Task: estimate the PBEsol result for NiO$_4$Ta (space group I4$_1$md, #109).
Answer: cell volume per atom 10.5 Å^3/atom

Q: What does PBEsol give for gallium at the tin position (site 3 of 3) in Pb$_5$S$_4$Se$_4$Sn$_3$ (space group Pmm2, #25) (1/6 substitution)?
A: The substitution energy is 0.50 eV.

Q: What does r2SCAN+rVV10 give for lead at the aluminum position in AlBaPd$_2$ (space group R$\bar{3}$m, #166) (1/8 substitution)?
A: The substitution energy is 0.87 eV.

Task: estimate the HSE06 result for CuGaO$_8$Sn$_3$ (space group Cm, #8).
Answer: density of states within about 0.4 eV of the Fermi energy 0.065 states/eV per atom

Task: estimate the AM05 result for Lu substituting for Sc in a sheet of ScI3 (1 in 8).
Answer: ionisation energy 6.10 eV

Q: What does r2SCAN give for a (11$\bar{2}$0)-oriented Cs$_2$O$_6$PdTe surface (space group P$\bar{3}$m1, #164) (film thickness 9.6 Å)?
A: The E$_{vac}$ − E$_{CBM}$ is 4.50 eV.

Q: What does r2SCAN+rVV10 give for a (11$\bar{2}$0)-oriented FeINaO$_6$ surface (space group P312, #149) (film thickness 7.5 Å)?
A: The calculated electronic band gap is 0.49 eV.

Q: What does r2SCAN+SOC give for a neutral cesium vacancy defect in Br$_4$Cs$_2$I$_2$Tc (space group I4/mmm, #139) (36-atom supercell, referenced to the pure elements) (remark: doubtful: it includes the strain energy of another functional's geometry)?
A: The formation energy E$_f$ is 4.22 eV.

Q: What does HSE06 give for manganese at the ruthenium position in Pd$_2$RuTa (space group P4/mmm, #123) (1/8 substitution)?
A: The density of states within about 0.4 eV of the Fermi energy is 0.356 states/eV per atom, the spin polarization near the Fermi level is -22.19 %, the total spin moment m$_s$ of the cell is 5.713 μ_B and the largest on-site spin moment is 4.252 μ_B.

Task: estimate the vdW-DF2 result for TlMnAsI6 (space group P312).
Answer: largest on-site spin moment 4.231 μ_B

Q: What does BLYP give for ordered Sr$_2$Al$_{1.5}$Ga$_{1.5}$ (space group Amm2, #38) (remark: doubtful: it includes the strain energy of another functional's geometry)?
A: The heat of formation is -0.51 eV per atom.

Task: estimate the vdW-DF2 result for the (101) surface of tetragonal YNbO4 (space group I41/a) (9.3 Å film) (remark: doubtful: it includes the strain energy of another functional's geometry).
Answer: E$_{surf}$ 1.16 J m-2

Task: estimate the HSE06 result for a neutral uranium vacancy defect in OSeU (space group P4/nmm, #129) (24-atom host supercell) (remark: doubtful).
Answer: density of states within about 0.4 eV of the Fermi energy 0.271 states/eV per atom and spin polarization near the Fermi level 68.19 %

Task: estimate the PBEsol result for titanium at the vanadium position in SV (space group P$\bar{6}$m2, #187) (1/18 substitution).
Answer: substitution energy -1.02 eV

Task: estimate the PBEsol+SOC result for Br substituting for O in reidite (ZrSiO4) (space group I41/a) (1 in 16).
Answer: total spin moment m$_s$ of the cell 0.999 μ_B, largest on-site spin moment 0.503 μ_B and maximum absolute m$_{orb}$ over all atomic sites 0.037 μ_B

Q: What does PBEsol give for a (100)-oriented Co$_5$Fe$_2$Ge surface (space group Pbam, #55) (film thickness 12.2 Å)?
A: The work function φ is 4.31 eV.

Task: estimate the r2SCAN result for selenium at the arsenic position (site 7 of 8) in As$_4$BGaIn$_2$ (space group Pm, #6) (1/16 substitution).
Answer: a 7.032 Å, b lattice parameter 4.004 Å, length of lattice vector c 13.37 Å, doped-site bond distance d$_{avg}$, averaged over the 4 nearest neighbours 2.679 Å and ΔV/V (per-atom volumes) 0.945 %

Task: estimate the PBEsol result for Ir$_3$RhTa$_{12}$ (space group Fm$\bar{3}$, #202).
Answer: density of states within about 0.4 eV of the Fermi energy 0.587 states/eV per atom and enthalpy of mixing ΔH$_{mix}$ from the Pm$\bar{3}$n end members Ta$_3$Ir and Ta$_3$Rh 0.104 meV per atom

Task: estimate the PBEsol result for a neutral arsenic vacancy defect (site 8 of 8) in ordered Ga$_{0.25}$Al$_{0.75}$As (space group R3m, #160) (48-atom host supercell) (remark: doubtful: the moment doesn't fit the electron count, so bands are partly filled on this k-mesh).
Answer: total spin moment m$_s$ of the cell 0.750 μ_B and largest on-site spin moment 0.100 μ_B

Task: estimate the PBEsol result for Ac1 Na1 Pb2 S4(100) surface (space group I4/mmm, No. 139) (5.9 Å film).
Answer: ionisation energy 4.42 eV

Q: What does PBEsol give for ordered Cs$_{1.5}$K$_{0.5}$In$_3$ (space group I$\bar{4}$m2, #119)?
A: The density is 4.904 g/cm^3, the nearest-neighbor distance averaged over all atoms is 3.212 Å, the a is 6.862 Å, the length of lattice vector c is 16.20 Å, the mean interatomic distance between cesium and its 12 nearest neighbouring atoms is 4.072 Å and the mean interatomic distance between potassium and its 12 nearest neighbouring atoms is 4.022 Å.

Q: What does r2SCAN+rVV10 give for ordered W$_{0.25}$Mo$_{0.75}$Se$_{1.75}$Te$_{0.25}$ (space group Pm, #6)?
A: The calculated maximum gap around the Fermi energy is 0.932 eV and the calculated HOMO-LUMO gap is 0.932 eV.

Q: What does PBEsol give for HoNiGe2 (space group Cmcm)?
A: The density of states within about 0.2 eV of the Fermi energy is 1.381 states/eV per atom, the spin polarization near the Fermi level is -71.70 % and the largest on-site spin moment is 3.602 μ_B.

Q: What does PBEsol give for LuO$_6$ScY$_2$ (space group P$\bar{6}$m2, #187)?
A: The electron band mass is 0.93 mₑ.

Q: What does HSE06 give for IrRh$_2$Sc$_3$Sn$_3$ (space group P$\bar{6}$2m, #189)?
A: The density of states within about 0.2 eV of the Fermi energy is 0.514 states/eV per atom.

Q: What does r2SCAN give for a (010)-oriented CGe$_3$Si surface (space group Cm, #8) (film thickness 3.7 Å)?
A: The E$_{vac}$ − E$_{CBM}$ is 4.26 eV.

Q: What does PBEsol+DMFT give for the (101) surface of Fe2Co4CGe2 (space group I4/mmm) (8.3 Å film)?
A: The largest long-lived d-shell local moment in the paramagnetic state is 1.841 μ_B, the largest instantaneous d-shell moment m$_{inst}$ is 2.325 μ_B and the mass enhancement factor is 2.724.

Q: What does HSE06 give for a neutral gallium vacancy defect (site 2 of 2) in ordered Mg$_{0.5}$Zn$_{0.5}$Rh$_2$Ga (space group P4/mmm, #123) (32-atom host supercell)?
A: The density of states within about 0.4 eV of the Fermi energy is 0.305 states/eV per atom.

Task: estimate the HSE06 result for selenium at the tin position in O$_3$SnSr (space group Imma, #74) (1/6 substitution).
Answer: a 5.703 Å, b lattice parameter 8.029 Å, length of lattice vector c 5.740 Å, doped-site bond distance d$_{avg}$, averaged over the 6 nearest neighbours 2.020 Å and ΔV/V (per-atom volumes) -0.415 %

Task: estimate the PBEsol result for a neutral titanium antisite on the lanthanum site (site 2 of 3) in La$_3$O$_{12}$Ti$_4$ (space group Amm2, #38) (38-atom supercell, referenced to the pure elements).
Answer: formation energy E$_f$ 3.88 eV

Task: estimate the r2SCAN+D3(BJ)-ATM result for oxygen at the sulfur position (site 3 of 3) in Cu$_2$S$_3$Si (space group Fdd2, #43) (1/12 substitution) (remark: doubtful: it includes the strain energy of another functional's geometry).
Answer: substitution energy -1.92 eV

Task: estimate the r2SCAN+rVV10 result for copper at the manganese position in Mn$_4$MoTi (space group F$\bar{4}$3m, #216) (1/16 substitution).
Answer: substitution energy 0.24 eV